rutile O2Ti in P42/mnm, tetragonal, Mg_Ti–Va_O center, charge 0, atom: Mg with 5 O at 1.94 to 2.03 Å, part of the defect
functional: r2SCAN ΔSCF
remark: such values missed their lab check, which had only other elements; the frozen core may make Mg's shifts 10 to 20% too large
Mg 2p core-level shift with respect to Mg_Ti in the -2 charge state: 0.33 eV
initial-state term of ΔEB(Mg 2p) (reference: Mg on the Ti site, defect charge -2): 0.32 eV
final-state contribution to the Mg 2p core-level shift relative to Mg on the Ti site in charge state -2: 0.01 eV

Ti2CN in I41/amd, In on Ti's site, an ordered alloy
functional: optB86b-vdW on r2SCAN geometries
remark: not checked against measurements
heat of solution of indium (references: bulk In and bulk Ti): 6.30 eV

initially bare TiN(100), then modified (N replaced by 3 Cl: 2.8 per nm²), recoil ejection of TiCl from the surface, kick along the outward normal to the group TiCl as a whole with ligands that it shared with its neighbours, which has 1 Ti-N, 3 Ti-Cl and 1 Cl-Ti bonds to the surface and whose Ti lies 0.48 Å below the highest atom, 0.71 nm² cell at 0 K, one trajectory after a recoil of 10.74 eV
functional: r2SCAN molecular dynamics
magnetization integrated over the atomic spheres of the TiCl at 89.75 fs: 1.81 μ_B
magnetization integrated over the atomic spheres of the TiCl at 110.06 fs: 1.91 μ_B
magnetization integrated over the atomic spheres of the TiCl at 132.97 fs: 2.03 μ_B
magnetization integrated over the atomic spheres of the TiCl at 159.8 fs: 2.05 μ_B

elementary step AlH(CH3)2* → Al(CH3)2* + H* over Al/Co-terminated CoAl(110) with 14.3 Al adatoms per nm², lateral cell area: 0.91 nm²
functional: r2SCAN+rVV10//rev-vdW-DF2
remark: the same calculation in rev-vdW-DF2 missed its lab check on clean surfaces' barriers; the slab's lower magnetic state isn't used
transition-state energy relative to the gas-phase reactant: -1.69 eV
ΔETS relative to the clean surface (gas-phase reference for both): 1.13 eV

amorphous ternary oxide containing indium and zinc in a mole ratio of 1 to 5, Zn atom (bonded to 4 O at 1.98 to 2.13 Å), no defects, quench #5
functional: DFT (r2SCAN)
remark: such values missed their lab check; a learned potential made the glass
⁶⁷Zn quadrupole coupling constant (C_Q): 11.8 MHz
quadrupole asymmetry parameter η: 0.40

beta-Ga2O3 in C2/m, monoclinic, Zr_Ga–Va_O center, Ga site: 6-fold O coordination, mean distance 2.00 Å, O site: 3-fold Ga coordination, mean distance 1.87 Å, net moment 1 μB (q = +2) and 0 μB (q = +1), metastable geometry for q = +2
functional: DFT (r2SCAN)
remark: one charge is never the lowest (negative U); the pair isn't bound at some charges; such energies were too low in their lab check
vertical PL energy, conduction band electron captured by the defect at q = +2: 0.99 eV

NF3 adsorbed on bare InP(110), coverage 0.68 per nm², reacted: split into N (on In and P), 2 × F (on P) and F (on In), 3 F-N bonds opened
functional: rev-vdW-DF2//r2SCAN+rVV10
remark: the same calculation in r2SCAN+rVV10 missed its lab check; other products may be lower
reactive adsorption energy relative to the gas-phase molecule (negative = exothermic): -7.82 eV

ferroelectric LiO3Ta, Be_Ta defect
functional: hybrid DFT (HSE06)
remark: this charge state isn't settled
nearest-neighbour distance dNN of Be (neighbour: O), charge +3: 1.53 Å
off-center displacement of Be (charge state +3): 1.42 Å
nearest-neighbour distance dNN of Be (neighbour: O), charge +2: 1.54 Å
off-center displacement of Be (charge state +2): 1.30 Å
nearest-neighbour distance dNN of Be (neighbour: O), charge +1: 1.59 Å
off-center displacement of Be (charge state +1): 0.92 Å